amorphous LaAlO3, reaction Al-O + NH3 → Al-NH2 + H-O of one molecule with one Al-O bond, at one 1.76 Å bond picked as typical, with the attacked Al bonded to 4 O, and the leaving O to 2 Al and 1 La at angles of 120° and 134° to the bond, in the product by r²SCAN+rVV10 (remark: a learned potential made the glass; other bonds change too; the attacked bond doesn't fully break) => attacked-Al Bader charge 2.48 e, Bader charge of the leaving oxygen -1.48 e, Bader charge on the N atom of the molecule -1.58 e, Bader charge q(H) of the transferred atom 0.62 e